Calculated properties

We ran DFT (PBEsol) on Ba4As2HBr (R-3m) (+1.5% biaxial strain in the (0001) plane) (remark: without LO-TO splitting) and found that its maximum zone-center phonon frequency (no LO-TO splitting) is 560 cm^-1.
When CaY₄ (I4/m) is calculated with vdW-DF3-opt2, the density of states within about 0.2 eV of the Fermi energy is 1.645 states/eV per atom.
We ran HSE06 hybrid DFT on Ga₆AlAs₇ (R3m) and found that its calculated Eg^dir is 1.480 eV.
We ran PET-OMAD-S (machine-learned potential) on Mg₂Zn₃S₂Se₃ (R3m) and found that its average volume per atom is 22 A^3/atom.
We ran DFT (PBEsol) on La2Cu (P-3m1) and found that its calculated bandgap energy is 0.0 eV.
We ran SOGGA11-X on TiSnS₄ (P-3m1) (+2.25% biaxial strain in the (0001) plane, other dimensions held) and found that its calculated bandgap energy is 3.0 eV.
We ran HSE06 hybrid DFT on V6RhSi (Pm-3) and found that its density of states within about 0.2 eV of the Fermi energy is 0.740 states/eV per atom, its modulus of rigidity (Hill average) is 100.6 GPa, its VRH-averaged elastic modulus E is 263.5 GPa, its single-crystal elastic constant C11 is 409.6 GPa, its single-crystal elastic constant C12 is 142.1 GPa and its single-crystal elastic constant C44 is 82.99 GPa.
We ran r2SCAN meta-GGA on Sc₂InAl₂N₅ (C2/m) (-1% biaxial strain in the (001) plane) (remark: without LO-TO splitting) and found that its maximum zone-center phonon frequency (no LO-TO splitting) is 725 cm^-1.